1. alpha-quartz SiO$_2$ in #154, nearest-neighbor $\mathrm{F_{i}}$–$\mathrm{As_{Si}}$ pair, charge +1, spin 1/2, about C1 symmetry, nucleus: O with 2 Si at 1.59 to 1.61 Å, 4.11 Å from the atom with the most spin: HSE principal ¹⁷O hyperfine value (smallest in size) -4.58 MHz, principal ¹⁷O hyperfine value (middle in size) -4.87 MHz, principal ¹⁷O hyperfine value (largest in size) -11.4 MHz, core-polarization part of the isotropic ¹⁷O hyperfine coupling 1.54 MHz
2. sinoite (Si$_2$N$_2$O), nearest-neighbor $\mathrm{V_{O}}$–$\mathrm{N_{O}}$ pair, charge 0, spin 1/2, about Cs symmetry, nucleus: O with 2 Si at 1.63 Å, 5.17 Å from the atom with the most spin, mean of 2 alike: HSE principal ¹⁷O hyperfine value (smallest in size) -1.97 MHz, principal ¹⁷O hyperfine value (middle in size) -2.02 MHz, principal ¹⁷O hyperfine value (largest in size) -3.22 MHz, core-polarization part of the isotropic ¹⁷O hyperfine coupling 0.24 MHz
3. corundum (Al$_2$O$_3$), $\mathrm{Sn_{Al}}$ center, charge 0, spin 1/2, about C3 symmetry, nucleus: O with 3 Al at 1.82 to 1.93 Å and 1 Sn at 2.07 Å, 2.07 Å from the atom with the most spin, mean of 3 alike: HSE (remark: this charge is never the stable one) principal ¹⁷O hyperfine value (smallest in size) -115 MHz, principal ¹⁷O hyperfine value (middle in size) -115 MHz, principal ¹⁷O hyperfine value (largest in size) -181 MHz, core-polarization part of the isotropic ¹⁷O hyperfine coupling 16.2 MHz
4. monoclinic HfO$_2$, $\mathrm{Mn_{Hf}}$ center, charge -1, spin 2, about C1 symmetry, nucleus: O with 2 Hf at 1.99 to 2.06 Å and 1 Mn at 2.15 Å, 2.15 Å from the atom with the most spin: HSE principal ¹⁷O hyperfine value (smallest in size) -11.1 MHz, principal ¹⁷O hyperfine value (middle in size) -11.9 MHz, principal ¹⁷O hyperfine value (largest in size) -17.5 MHz, core-polarization part of the isotropic ¹⁷O hyperfine coupling 1.60 MHz
5. monoclinic ZrO$_2$, $\mathrm{N_{O}}$ center, charge +2, spin 1/2, on the O site with 3 Zr at a mean 2.09 Å, about C1 symmetry, nucleus: O with 3 Zr at 2.06 to 2.13 Å, 2.72 Å from the atom with the most spin: HSE principal ¹⁷O hyperfine value (smallest in size) -3.94 MHz, principal ¹⁷O hyperfine value (middle in size) -4.01 MHz, principal ¹⁷O hyperfine value (largest in size) -17.4 MHz, core-polarization part of the isotropic ¹⁷O hyperfine coupling 3.51 MHz
6. c-In$_2$O$_3$, nearest-neighbor $\mathrm{Mg_{In}}$–$\mathrm{F_{O}}$ pair, charge +1, spin 1/2, on the In site with 6 O at a mean 2.18 Å, about C1 symmetry, nucleus: O with 2 In at 2.19 to 2.29 Å and 1 Mg at 2.22 Å, with the most spin: HSE principal ¹⁷O hyperfine value (smallest in size) 75.4 MHz, principal ¹⁷O hyperfine value (middle in size) 77.1 MHz, principal ¹⁷O hyperfine value (largest in size) -283 MHz, core-polarization part of the isotropic ¹⁷O hyperfine coupling 103 MHz
7. beta-Ga$_2$O$_3$, $\mathrm{C_{O}}$ center, charge +1, spin 1/2, on the O site with 3 Ga at a mean 1.87 Å, about Cs symmetry, nucleus: O with 1 C at 1.45 Å and 2 Ga at 1.99 to 2.00 Å, 1.45 Å from the atom with the most spin: HSE (remark: this charge is never the stable one) principal ¹⁷O hyperfine value (smallest in size) 4.81 MHz, principal ¹⁷O hyperfine value (middle in size) 6.53 MHz, principal ¹⁷O hyperfine value (largest in size) -29.8 MHz, core-polarization part of the isotropic ¹⁷O hyperfine coupling 8.12 MHz
8. ZnGaInO$_4$ in #10, nearest-neighbor $\mathrm{V_{Zn}}$–$\mathrm{Ga_{Zn}}$ pair, Ga and Zn ordered in rows, charge 0, spin 1/2, about Cs symmetry, nucleus: O with 1 Zn at 2.02 Å and 3 In at 2.15 to 2.19 Å, 2.71 Å from the atom with the most spin: HSE (remark: this charge is never the stable one) principal ¹⁷O hyperfine value (smallest in size) 6.72 MHz, principal ¹⁷O hyperfine value (middle in size) 6.92 MHz, principal ¹⁷O hyperfine value (largest in size) -25.2 MHz, core-polarization part of the isotropic ¹⁷O hyperfine coupling 8.94 MHz
9. ZnO, nearest-neighbor $\mathrm{V_{Zn}}$–$\mathrm{In_{Zn}}$ pair, charge +1, spin 1, about Cs symmetry, nucleus: O with 4 Zn at 1.96 to 1.98 Å, 3.02 Å from the atom with the most spin, mean of 2 alike: HSE principal ¹⁷O hyperfine value (smallest in size) 0.84 MHz, principal ¹⁷O hyperfine value (middle in size) 0.88 MHz, principal ¹⁷O hyperfine value (largest in size) -7.42 MHz, core-polarization part of the isotropic ¹⁷O hyperfine coupling 2.28 MHz
10. ordered Hf$_{0.5}$Zr$_{0.5}$O$_2$ in #7, $\mathrm{V_{Zr}}$ center, polar orthorhombic phase, Hf and Zr in alternate (001) planes, charge -1, spin 1/2, about C1 symmetry, nucleus: O with 1 O at 1.32 Å and 1 Hf at 2.39 Å, part of the defect and with the most spin: HSE (remark: the state is in doubt) principal ¹⁷O hyperfine value (smallest in size) 48.9 MHz, principal ¹⁷O hyperfine value (middle in size) 51.8 MHz, principal ¹⁷O hyperfine value (largest in size) -262 MHz, core-polarization part of the isotropic ¹⁷O hyperfine coupling 87.0 MHz